Simulation summary

Crystal	Space group	System	Functional	Remark	Result
zinc-blende AlAs	F-43m	Cu on Al's site, charge -2, no free-carrier scattering	PBEsol (partly with r2SCAN force constants) + T-matrix and Boltzmann transport	the same calculation in r2SCAN missed its lab check on dopants that give free carriers; the defect's scattering is probably a little low	threshold defect concentration (10% decrease in lattice thermal conductivity κ<sub>lat</sub>, 300 K) 7e+18 per cm³; threshold defect concentration (50% decrease in lattice thermal conductivity κ<sub>lat</sub>, 300 K) 1.1e+20 per cm³
the reaction CF2O* → CF2* + O* on Ru(0001)	-	-	RPBE//rev-vdW-DF2	not checked against measurements	ΔE of reaction with adsorbates at infinite separation -0.44 eV
transition state of the gas-phase ligand exchange Cu(iPr-amd) + Al(CH3)2Cl → CuCl + Al(iPr-amd)(CH3)2	-	singlet path, step 2 of 2; iPr-amd: N,N'-diisopropylacetamidinate	ωB97X-D3(BJ)	-	r(Al–N) for the bond made in the reaction 1.91 Å; Mayer bond order for the aluminum–nitrogen bond established in the course of the reaction 0.88
dissociative electron attachment to gas-phase InFCl yielding Cl⁻ and InF	-	-	B2GP-PLYP-D3(BJ)//ωB97X-D3(BJ)	not checked against measurements	minimum energy thermochemically required for the reaction at 0 K -1.88 eV
one Au atom on suspended single-layer 1H-WSe<sub>2</sub> with a pair of neighbouring V_Se in the upper face	-	landing site when arriving from above, periodic 79-atom sheet	r2SCAN+rVV10	-	E<sub>HOMO</sub> − E<sub>vac</sub> (atom side) -4.54 eV; absolute LUMO level on the vacuum scale, atom side -4.19 eV
[Mn(OH)<sub>4</sub>(H<sub>2</sub>O)<sub>2</sub>]− in water	-	quintet complex with an octahedral structure	ωB97M-V/SMD//B3LYP-D4 with no outer waters	a structure keeps a stray imaginary mode	Mn–OH Wiberg bond index 0.47; Wiberg bond index (WBI) of the Mn–water bond 0.09
monoclinic HfO<sub>2</sub>	-	H-Sc pair (H<sub>i</sub>–Sc<sub>Hf</sub>), overall spin moment 1 μB when the defect charge is +1, 0 μB when it is 0	HISS + one-dimensional multiphonon theory with HSE06 coupling	the host also self-traps holes; from an extrapolated curve; near or past the s-wave limit, so it only shows fast capture; such values missed their lab check badly, and real capture can be far faster	hole-capture cross section of the 0 charge state at room temperature, direct multiphonon process 2e-14 cm²
fluorinated β-Ga<sub>2</sub>O<sub>3</sub>(010) with 11.6 F/nm²	-	ligand transfer F* + Al(C2H5)3 → C2H5* + AlF(C2H5)2, which hands C2H5 to a top Ga atom (originally bonded to 3 F and 2 O), 1.37 nm² surface cell	HSE06-D3(BJ)//r2SCAN+rVV10	not checked against measurements; a ligand has nearly transferred in the adsorbed state; the surface is metastable, as it has a lower form	binding energy of the reactant on the surface before reaction (negative if bound) -2.78 eV
clean Cu(111) single-crystal surface	-	ordered monolayer of the thiol C12H10S (R-SH → RS* + ½ H2, R = biphenyl-4-yl), 2-molecule cell, 4.55 molecules/nm²	BEEF-vdW on rev-vdW-DF2 geometries	this kind of calculation missed its lab check; without the metal adatoms that real thiolates bind; such changes were mostly too negative	work function shift ΔΦ on coating -1.22 eV
Ti(N(CH<sub>3</sub>)<sub>2</sub>)Cl<sub>2</sub> adsorbed on TiN(100) terminated by both N and Ti atoms	-	-	rev-vdW-DF2	-	titanium–chlorine bond length in the adsorbate 2.32 Å
gaseous triethylaluminium (AlEt3)	-	Al atom (bonded to 3 C), molecule in isolation	RPBE ΔSCF on r2SCAN+rVV10 geometries	its lab check passed, but lacked some of these elements	ΔBE(Al 2p3/2) vs. gas-phase AlCl<sub>3</sub> (reference Al bonded to 3 Cl) -3.54 eV
SiO<sub>2</sub>(101) (α-cristobalite, 4.9 single silanols/nm²)	-	gain peak (mostly the bend of NH bonded to Hf and N) in the infrared difference spectrum (after less before, reacting groups only, field normal to the surface, 20 cm-1 line width) of the step O-HfCl3* + N2H4 → O-HfCl2(NHNH2)* + HCl (earlier: HfCl4 binds at O-H and loses Cl as HCl), cell area 1.6 nm²	r2SCAN+rVV10	such values missed their lab check in r2SCAN+rVV10; the product may have lower forms	harmonic vibrational wavenumber ν̃ 1349 cm^-1
gaseous Mn(EtCp)	-	name: (ethylcyclopentadienyl)manganese	r2SCAN-D4//ωB97X-D3(BJ)	not checked against measurements	electron affinity (vertical) 0.28 eV; AEA 0.33 eV; vertical electron detachment energy of the anion 0.91 eV
isolated neutral Ca–Cr atom pair	-	lowest-lying state found, rV(r)/(Z_1Z_2) in atomic units	scalar-relativistic r2SCAN	not checked against measurements	ratio of the interatomic potential to the unscreened nuclear Coulomb repulsion at 0.2 Å 0.265; ratio of the interatomic potential to the unscreened nuclear Coulomb repulsion at 0.25 Å 0.207; ratio of the interatomic potential to the unscreened nuclear Coulomb repulsion at 0.3 Å 0.162; ratio of the interatomic potential to the unscreened nuclear Coulomb repulsion at 0.35 Å 0.127; ratio of the interatomic potential to the unscreened nuclear Coulomb repulsion at 0.4 Å 0.101; ratio of the interatomic potential to the unscreened nuclear Coulomb repulsion at 0.45 Å 0.0820
clean (110)-oriented RuAl surface	-	surface Al atom (bonded to 6 Ru and 4 Al, and to Br of the adsorbate; 0.1 Å below the adsorbate-free surface's top heavy atom) beside reacted HBr (split into Br (on Al and Ru) and H (on Ru)), areal coverage of 1.00 per square nanometer	PBEsol ΔSCF on r2SCAN+rVV10 geometries	its lab check passed, but had no case like this; other products may be lower	Al 2p3/2 core-level shift with respect to the substrate line 0.83 eV
α-Al2O3	R-3c	Ce on Al's site, charge +1, no free-carrier scattering, averaged over directions	PBEsol (partly with r2SCAN force constants) + T-matrix and Boltzmann transport	the same calculation in r2SCAN missed its lab check on dopants that give free carriers; the defect's scattering is probably a little low; may not be converged in the phonon mesh	threshold defect concentration (10% decrease in lattice thermal conductivity κ<sub>lat</sub>, 300 K) 1.4e+19 per cm³; threshold defect concentration (50% decrease in lattice thermal conductivity κ<sub>lat</sub>, 300 K) 2.4e+20 per cm³
stack of α-In2Se3-type In2S3 (fourfold side up), α-In2Se3-type In2S3 (fourfold side down) and α-In2Se3-type In2S3 (fourfold side down) (bottom to top) in AcBbA BaAcB AbBcA stacking	-	stacking sequence read from the bottom up, capital letters denote anions	DFT (LDA)	not checked against measurements; rough, as the gap is nearly or fully closed	valence band edge E<sub>v</sub> relative to the vacuum above the top surface -7.172 eV; CB edge position vs. top vacuum level -7.212 eV
amorphous InGaZnO<sub>4</sub> (quenching rate = 270 K/ps) containing one interstitial N<sub>2</sub> molecule	-	charge 0, as an N2 molecule, with N bonded to In at 2.49 Å, and N bonded to no metal	DFT-r2SCAN	a learned potential made the glass	N–N bond length 1.095 Å; ω<sub>max</sub> of the defect (harmonic, host fixed) 2369 cm^-1; mean Bader charge on those nitrogen atoms -0.06 e
gaseous IrF(CO)3	-	name: tricarbonylfluoroiridium	ωB97M-V//ωB97X-D3(BJ)	-	spin multiplicity of the ground state 1
flake-C10 adsorbed on Mo(321)	-	flake-C10: two fused rings of six bare carbon atoms	r2SCAN+rVV10//rev-vdW-DF2	the same calculation in rev-vdW-DF2 missed its lab check	formation energy referenced to gas-phase CH<sub>4</sub> and H<sub>2</sub> 14.49 eV
gas-phase reaction of PtCl2(CO)2 with SiH2Cl2 giving the oxidative-addition product PtH(SiHCl2)Cl2(CO)2	-	-	r2SCAN-D4//ωB97X-D3(BJ)	the same calculation in ωB97M-V missed its lab check on transition metals' reaction enthalpies	reaction enthalpy ΔH<sub>r</sub> (298 K) 25.3 kJ/mol
the gas-phase reaction Mo(thd)3 → Mo(thd)2 + thd	-	thd: 2,2,6,6-tetramethyl-3,5-heptanedionato	r2SCAN-D4//PBE0-D3(BJ)	not checked against measurements	bond dissociation enthalpy at 298 K 427.7 kJ/mol
adsorbed Al(N(CH<sub>3</sub>)<sub>2</sub>)3Cl on the Al–Co-terminated (110) surface of CoAl	-	-	RPBE//rev-vdW-DF2	the same calculation in rev-vdW-DF2 missed its lab check	formation energy referenced to solid Al and gas-phase CH<sub>4</sub>, NH<sub>3</sub>, HCl and H<sub>2</sub> 5.68 eV
isolated neutral Sc–Sn atom pair	-	lowest-energy state found, with respect to the isolated atoms	scalar-relativistic PBE0	not checked against measurements	two-body interaction energy at 2 Å separation 1.816 eV; two-body interaction energy at 2.2 Å separation -0.030 eV; two-body interaction energy at 2.4 Å separation -1.129 eV
gas-phase reaction MoHBr3 → MoBr2 + HBr	-	-	ωB97M-V	spin-contaminated	imaginary frequency of the transition state (absolute value) 472 cm^-1; Mo-H distance of the breaking bond at the TS 2.461 Å; Mo-Br distance of the breaking bond at the TS 2.613 Å; interatomic distance between bromine and hydrogen in the transition state, for the bond that forms 1.451 Å
Mo<sub>3</sub>Si	Pm-3n, No. 223	Si monovacancy (VSi)	RPBE	the same calculation in r2SCAN missed its lab check on diffusion in compounds	migration barrier E<sub>m</sub> 4.15 eV; E<sub>a</sub> of diffusion including the defect formation energy, stoichiometric compound at 300 °C 6.97 eV; activation energy for migration, measured from the lowest-lying metastable configuration on the path 3.46 eV
amorphous In-Zn oxide (In:Zn = 1:5)	-	O atom (bonded to 4 Zn; 3.40 Å from the defect) at interstitial H (charge -1; as a hydroxyl; nearest metals Zn at 2.4 Å, Zn at 2.5 Å, Zn at 2.5 Å, Zn at 2.6 Å and Zn at 2.7 Å)	DFT-r2SCAN	such values missed their lab check; a learned potential made the glass; metals trap two of the electrons, and in HSE06 such forms are almost never as stable as charge +1; includes a lasting rearrangement of the glass	oxygen-17 quadrupolar coupling C_Q -2.08 MHz; electric field gradient asymmetry parameter 0.88
ordered Hf<sub>0.5</sub>Zr<sub>0.5</sub>O<sub>2</sub>	Pc, No. 7	Hf-site W (WHf), overall spin moment 0 μB when the defect charge is +2, 1 μB when it is +1	DFT-r2SCAN	this method missed its lab check	(+2/+1) thermodynamic transition level above the valence band edge 2.45 eV; (+2/+1) thermodynamic transition level below the conduction band edge 2.02 eV
gas-phase reaction Ti(MeCp)Et3 → Ti(MeCp)HEt2 + C2H4	-	-	PBE0-D3(BJ)	not checked against measurements	ΔH^‡(298 K), single step 141.5 kJ/mol; entropy change from reactants to transition state at 298 K and 1 bar, one step -15 J/(mol K)
tBuOH adsorbed on bare C54-TiSi2(001)	-	adsorbed without dissociation, 0.64/nm²	r2SCAN+rVV10	the thin slab distorts; the surface is metastable, as it has a lower form	adsorbate net charge from Bader analysis -0.03 e; work function change upon adsorption -0.67 eV
the gas-phase dissociation NHBr⁻ (in loosely held pieces) → NH + Br⁻	-	-	ωB97M-V//ωB97X-D3(BJ)	not checked against measurements	dissociation energy D_0 0.46 eV
Al(C<sub>2</sub>H<sub>5</sub>)<sub>3</sub> adsorbed on the Al-terminated (001) face of θ-CuAl<sub>2</sub> after copper preadsorption to 21.9 atoms per nm²	-	surface cell area 1.46 nm²	r2SCAN+rVV10//rev-vdW-DF2	the same calculation in rev-vdW-DF2 missed its lab check on clean surfaces; the surface itself rearranges; the layer rearranges into a lower form than its reference; an adsorbed state may be short-lived; the layer has a lower arrangement that the search missed; the layer is metastable	surface binding energy of the adsorbate, E<sub>b</sub> (negative if bound) -2.56 eV; change in adsorbate binding energy from the clean surface (positive = weakened, negative = strengthened) -1.22 eV